When a (210)-oriented surface of InAs₃O₉ (Pna2₁, No. 33) is calculated with r2SCAN (remark: perhaps lowered by a distortion), the E_surf is 0.63 J/m². We ran r2SCAN on a (12-32)-oriented surface of Zr₇SiAs₆ (R-3, No. 148) and found that its E_surf is 0.79 J/m². When a (01-1)-oriented surface of ordered Zn₂Ga₀.₅Al₂.₅S₆ (P1, No. 1) is calculated with r2SCAN, the E_surf is 0.42 J/m². When the (11-21) surface of h-ZrRuP (P-62m) is calculated with r2SCAN, the E_surf is 1.76 J/m². We ran r2SCAN on a (10-14)-oriented surface of Sc₂TaCO₂ (P6₃/mmc, No. 194) (remark: perhaps lowered by a distortion) and found that its E_surf is 0.97 J/m². We ran r2SCAN on a (110)-oriented surface of Sm₂Zr₂O₇ (Fd-3m, No. 227) and found that its E_surf is 1.40 J/m². When the (10-17) surface of RbScTe2 (R-3m) is calculated with r²SCAN+rVV10, the E_surf is 0.41 J/m². When a (01-12)-oriented surface of LaCu₃ (R-3m, No. 166) is calculated with r²SCAN+rVV10, the E_surf is 1.29 J/m². When a (101)-oriented surface of chalcopyrite ZnSiP₂ is calculated with r2SCAN, the E_surf is 1.05 J/m². When the (131) surface of Ta3Ga2Si4 (Fddd) is calculated with r2SCAN, the E_surf is 1.81 J/m². We ran r2SCAN on the (20-21) surface of ScZr2N3 (P63mc) and found that its E_surf is 2.11 J/m². We ran r2SCAN on the (001) surface of Co2GeAs3 (P21) and found that its E_surf is 1.16 J/m². When a (20-1)-oriented surface of Y₂Ge₂O₇ (C2/m, No. 12) is calculated with r2SCAN, the E_surf is 1.08 J/m². We ran r2SCAN on a (310)-oriented surface of Sr₃LaTi₄O₁₂ (Im-3, No. 204) and found that its E_surf is 1.49 J/m². We ran r²SCAN+rVV10 on a (11-1)-oriented surface of Tl₂WO₄ (P-1, No. 2) and found that its E_surf is 0.44 J/m². When a (110)-oriented surface of Cu₃Al₂ (Cmcm, No. 63) is calculated with r2SCAN, the E_surf is 1.43 J/m².